Relaxed structures from a DFT study of Ni(iPr-amd)2 adsorbed on Al/Ni-terminated NiAl(110) precovered with 21.9 Ni per nm²

They can include metastable forms and reference structures, such as a clean host or a free molecule. Learned potentials proposed many of the starting structures, and made any amorphous part.

A slab (Al56C16H34N4Ni93, net moment 4.8 μB), relaxed in rev-vdW-DF2 with the first 56 atoms held:
203
Lattice="14.112 0 0 -4.704 11.6418 0 0 0 27.5" pbc="T T F"
Ni 0 0 6
Ni 7.056 0 6
Al 4.704 0.832 6
Al 11.76 0.832 6
Ni 2.352 1.663 6
Ni 9.408 1.663 6
Al 0 2.495 6
Al 7.056 2.495 6
Ni 4.704 3.326 6
Ni 11.76 3.326 6
Al 2.352 4.158 6
Al 9.408 4.158 6
Ni 0 4.989 6
Ni 7.056 4.989 6
Al -2.352 5.821 6
Al 4.704 5.821 6
Ni 2.352 6.652 6
Ni 9.408 6.652 6
Al 0 7.484 6
Al 7.056 7.484 6
Ni -2.352 8.316 6
Ni 4.704 8.316 6
Al 2.352 9.147 6
Al 9.408 9.147 6
Ni 0 9.979 6
Ni 7.056 9.979 6
Al -2.352 10.81 6
Al 4.704 10.81 6
Ni 3.528 0 8.037
Ni 10.584 0 8.037
Al 1.176 0.832 8.037
Al 8.232 0.832 8.037
Ni 5.88 1.663 8.037
Ni 12.936 1.663 8.037
Al 3.528 2.495 8.037
Al 10.584 2.495 8.037
Ni 1.176 3.326 8.037
Ni 8.232 3.326 8.037
Al -1.176 4.158 8.037
Al 5.88 4.158 8.037
Ni 3.528 4.989 8.037
Ni 10.584 4.989 8.037
Al 1.176 5.821 8.037
Al 8.232 5.821 8.037
Ni -1.176 6.652 8.037
Ni 5.88 6.652 8.037
Al 3.528 7.484 8.037
Al 10.584 7.484 8.037
Ni 1.176 8.316 8.037
Ni 8.232 8.316 8.037
Al -1.176 9.147 8.037
Al 5.88 9.147 8.037
Ni -3.528 9.979 8.037
Ni 3.528 9.979 8.037
Al 1.176 10.81 8.037
Al 8.232 10.81 8.037
Al -0.026 2.459 10.038
Ni 4.694 3.335 9.998
Ni 11.767 3.318 9.995
Al 2.372 4.186 10.025
Al 4.693 5.83 10.042
Al -0.009 7.471 10.038
Al 7.038 7.464 10.049
Al -2.338 10.825 10.039
Ni 0.019 0.009 10.131
Al 4.742 0.83 10.094
Al 11.774 0.824 10.051
Ni 2.335 1.648 10.083
Ni 9.377 1.673 10.08
Al 7.007 2.433 10.055
Al 9.451 4.218 10.062
Ni 0.017 5.002 10.076
Ni 7.088 4.978 10.084
Al 11.723 5.824 10.091
Ni 2.335 6.644 10.134
Ni 9.38 6.655 10.114
Ni -2.319 8.347 10.099
Ni 4.727 8.345 10.143
Al 2.359 9.138 10.064
Al 9.405 9.156 10.061
Ni 7.034 9.947 10.136
Ni -0.026 9.951 10.102
Al 4.722 10.828 10.051
Ni 2.381 11.637 10.11
Ni 1.18 3.329 11.849
Ni 8.217 3.318 11.836
Ni 3.531 0.012 11.992
Ni 10.618 0.028 11.984
Al 3.533 2.494 12.013
Al 10.564 2.61 12.001
Al 5.891 4.048 12.008
Al -1.17 4.151 12.001
Ni 3.589 4.954 12.036
Ni -1.175 6.647 11.985
Ni 5.838 6.631 11.98
Ni 1.141 8.199 11.982
Ni 8.203 8.203 11.983
Ni -3.49 10.103 11.98
Ni 3.559 10.089 11.991
Ni 12.863 1.679 12.091
Al 3.521 7.532 12.13
Al 10.591 7.609 12.059
Al 1.177 10.7 12.065
Al 8.238 10.753 12.116
Al 1.157 0.928 12.362
Al 8.28 0.969 12.371
Al 1.202 5.735 12.357
Al 8.181 5.673 12.381
Al 5.878 9.149 12.429
Al -1.173 9.15 12.402
Ni 5.791 1.486 12.503
Ni 10.694 5.182 12.473
Ni 11.752 3.37 13.938
Ni 9.379 3.541 13.945
Ni 7.083 3.176 13.987
Ni 0.021 3.271 13.965
Ni 4.723 3.283 13.957
Ni 2.336 3.376 13.966
Ni 5.911 5.246 14.044
Ni 9.395 6.999 13.981
Ni 7.04 7.256 14.01
Ni 4.713 11.079 14.023
Ni 2.372 11.308 14.004
Ni 3.493 1.392 14.134
Ni 10.54 1.441 14.05
Ni -1.127 5.265 14.106
Ni -2.355 7.145 14.11
Ni 2.314 7.196 14.139
Ni 0.005 7.267 14.056
Ni 1.194 9.242 14.15
Ni -2.356 11.04 14.061
Ni 9.444 11.13 14.117
Ni 0.002 11.154 14.109
Ni 4.724 7.227 14.168
Ni -3.545 9.067 14.15
Ni 3.513 9.17 14.197
Ni 8.25 9.154 14.177
Ni 7.038 11.104 14.152
Ni 3.541 5.269 14.425
Ni 12.917 1.406 14.521
Ni 1.214 1.409 14.7
Ni 1.147 5.25 14.677
Ni -1.18 9.149 14.724
Ni 5.884 9.167 14.777
Ni 8.351 1.422 14.957
Ni 8.069 5.309 14.961
Ni 5.859 1.419 15.119
Ni 10.656 5.193 15.087
Ni 8.339 3.421 16.247
H -0.975 5.41 16.338
H 10.426 1.318 16.45
H 5.385 5.145 16.356
H 3.339 1.147 16.457
H -0.148 10.555 16.765
N 8.445 1.609 16.892
N 8.169 5.233 16.926
N 10.493 5.665 16.935
N 6.136 1.149 17.017
H 8.204 7.908 17.042
H 4.715 10.753 17.066
H 5.919 3.682 17.217
C 9.252 6.067 17.209
C 5.736 4.762 17.331
H -2.303 7.306 17.285
C 9.829 1.221 17.377
H 3.823 2.563 17.424
C -1.221 5.454 17.414
C 3.691 1.473 17.453
C 7.313 1.25 17.616
H 9.868 8.09 17.617
C -2.479 6.277 17.665
C 8.97 7.468 17.704
H -1.349 4.419 17.768
C 6.979 5.491 17.804
H 6.755 6.57 17.791
C 0.091 10.87 17.796
H 6.31 11.11 17.755
C 5.247 11.395 17.787
C 4.971 0.748 17.851
H 10.401 3.237 17.945
H -0.362 5.909 17.929
H 4.924 4.911 18.06
H 1.006 10.338 18.098
H 2.895 1.232 18.176
C 10.469 2.215 18.35
H 11.537 1.963 18.448
H -0.736 10.558 18.453
H 8.594 7.524 18.735
H 4.874 11.179 18.798
H 5.171 1.034 18.894
C 7.442 1.036 19.107
H 7.507 3.964 19.249
C 7.326 5.05 19.233
C 11.393 6.303 19.183
H 7.111 0.028 19.398
H 8.465 1.175 19.448
H 10.032 2.212 19.359
H 11.17 5.285 19.539
H 10.578 6.966 19.493
H 6.813 1.76 19.647
H 8.23 5.542 19.619
H -1.804 6.646 19.687
H 6.492 5.276 19.913

A slab (Al56Ni92, net moment 6 μB), relaxed in rev-vdW-DF2 with the first 56 atoms held:
148
Lattice="14.112 0 0 -4.704 11.6418 0 0 0 27.5" pbc="T T F"
Ni 0 0 6
Ni 7.056 0 6
Al 4.704 0.832 6
Al 11.76 0.832 6
Ni 2.352 1.663 6
Ni 9.408 1.663 6
Al 0 2.495 6
Al 7.056 2.495 6
Ni 4.704 3.326 6
Ni 11.76 3.326 6
Al 2.352 4.158 6
Al 9.408 4.158 6
Ni 0 4.989 6
Ni 7.056 4.989 6
Al -2.352 5.821 6
Al 4.704 5.821 6
Ni 2.352 6.652 6
Ni 9.408 6.652 6
Al 0 7.484 6
Al 7.056 7.484 6
Ni -2.352 8.316 6
Ni 4.704 8.316 6
Al 2.352 9.147 6
Al 9.408 9.147 6
Ni 0 9.979 6
Ni 7.056 9.979 6
Al -2.352 10.81 6
Al 4.704 10.81 6
Ni 3.528 0 8.037
Ni 10.584 0 8.037
Al 1.176 0.832 8.037
Al 8.232 0.832 8.037
Ni 5.88 1.663 8.037
Ni 12.936 1.663 8.037
Al 3.528 2.495 8.037
Al 10.584 2.495 8.037
Ni 1.176 3.326 8.037
Ni 8.232 3.326 8.037
Al -1.176 4.158 8.037
Al 5.88 4.158 8.037
Ni 3.528 4.989 8.037
Ni 10.584 4.989 8.037
Al 1.176 5.821 8.037
Al 8.232 5.821 8.037
Ni -1.176 6.652 8.037
Ni 5.88 6.652 8.037
Al 3.528 7.484 8.037
Al 10.584 7.484 8.037
Ni 1.176 8.316 8.037
Ni 8.232 8.316 8.037
Al -1.176 9.147 8.037
Al 5.88 9.147 8.037
Ni -3.528 9.979 8.037
Ni 3.528 9.979 8.037
Al 1.176 10.81 8.037
Al 8.232 10.81 8.037
Al -0.035 2.454 10.043
Al 7.02 2.453 10.043
Ni 4.704 3.327 10.013
Ni 11.76 3.326 10.013
Al 2.387 4.199 10.043
Al 9.444 4.2 10.043
Al -0.015 7.47 10.046
Al 7.041 7.47 10.046
Al -2.337 10.824 10.046
Al 4.719 10.824 10.046
Ni 0.022 0.003 10.126
Ni 7.078 0.003 10.125
Al 4.724 0.821 10.061
Al 11.779 0.822 10.061
Ni 2.324 1.655 10.076
Ni 9.38 1.657 10.076
Ni 0.028 4.997 10.076
Ni 7.084 4.996 10.076
Al 4.685 5.831 10.061
Al 11.741 5.831 10.061
Ni 2.33 6.649 10.126
Ni 9.386 6.65 10.125
Ni -2.326 8.346 10.12
Ni 4.73 8.346 10.121
Al 2.352 9.147 10.064
Al 9.408 9.148 10.064
Ni -0.026 9.948 10.12
Ni 7.03 9.948 10.121
Ni 1.176 3.325 11.846
Ni 8.232 3.326 11.845
Ni 3.543 0.013 11.996
Ni 10.599 0.013 11.997
Al 3.514 2.511 12.001
Al 10.569 2.514 12.001
Al -1.161 4.141 12.001
Al 5.895 4.139 12.001
Ni -1.191 6.641 11.996
Ni 5.865 6.64 11.997
Ni 1.14 8.21 11.984
Ni 8.196 8.212 11.982
Ni -3.492 10.083 11.984
Ni 3.564 10.082 11.983
Ni 5.839 1.632 12.14
Ni 12.895 1.636 12.136
Ni 3.569 5.015 12.133
Ni 10.626 5.02 12.138
Al 3.529 7.554 12.097
Al 10.586 7.556 12.094
Al 1.174 10.738 12.094
Al 8.23 10.74 12.096
Al 1.186 0.925 12.36
Al 8.244 0.926 12.359
Al 1.167 5.727 12.362
Al 8.221 5.726 12.361
Al -1.176 9.147 12.428
Al 5.88 9.147 12.431
Ni 4.704 3.326 13.897
Ni 11.76 3.328 13.897
Ni 0.018 3.262 13.966
Ni 7.074 3.261 13.967
Ni 2.334 3.393 13.965
Ni 9.39 3.394 13.966
Ni 3.498 1.399 14.124
Ni 10.556 1.4 14.124
Ni -1.146 5.255 14.124
Ni 5.909 5.254 14.124
Ni 2.318 7.127 14.073
Ni 9.374 7.124 14.067
Ni -2.337 7.193 14.142
Ni -0.002 7.241 14.061
Ni 4.718 7.194 14.146
Ni 7.053 7.241 14.06
Ni -2.35 11.055 14.061
Ni -0.015 11.104 14.142
Ni 4.707 11.055 14.06
Ni 7.042 11.103 14.145
Ni 2.386 11.173 14.065
Ni 9.442 11.17 14.071
Ni -3.54 9.109 14.172
Ni 3.516 9.111 14.171
Ni 1.188 9.188 14.171
Ni 8.244 9.186 14.17
Ni 5.859 1.413 14.617
Ni 12.915 1.413 14.611
Ni 3.549 5.242 14.608
Ni 10.605 5.242 14.615
Ni 1.229 1.422 14.726
Ni 8.286 1.422 14.726
Ni 1.123 5.232 14.726
Ni 8.178 5.233 14.727
Ni -1.176 9.148 14.766
Ni 5.88 9.148 14.769
